Simulation summary

According to rSCAN, RuMo (P-6m2) (remark: doubtful: it includes the strain energy of another functional's geometry) has a ΔE (vs. P-3m1 phase) of -51.97 meV per atom. According to revTPSS, ordered Si0.5Sn0.5 (P63/mmc) (remark: doubtful: it includes the strain energy of another functional's geometry) has a ΔE (vs. P-3m1 phase) of 56.51 meV per atom. At the SCAN level, TaTi (Pm-3m) (remark: doubtful: it includes the strain energy of another functional's geometry) shows a ΔE (vs. P-3m1 phase) of -40.86 meV per atom. At the MACE-MPA-0 (machine-learned potential) level, La2O3 (P6/mmm) (started as P321) shows a ΔE (vs. P-3m1 phase) of 239.0 meV per atom. According to PBE+D4, bismuth monoselenide (F-43m) (remark: doubtful: it includes the strain energy of another functional's geometry) has a ΔE (vs. P-3m1 phase) of 498.9 meV per atom. According to DFT-PBE, SbTe (Fm-3m) (remark: doubtful: it includes the strain energy of another functional's geometry) has a ΔE (vs. P-3m1 phase) of 117.3 meV per atom. According to DFT-PBE, ordered Sn0.5Ge0.5 (P63/mmc) (remark: doubtful: it includes the strain energy of another functional's geometry) has a ΔE (vs. P-3m1 phase) of 68.71 meV per atom. At the DFT (r2SCAN) level, MnCdTe2 (R3m) (remark: not the ground state; doubtful: it includes the strain energy of another functional's geometry) shows a ΔE (vs. P-3m1 phase) of -127.4 meV per atom.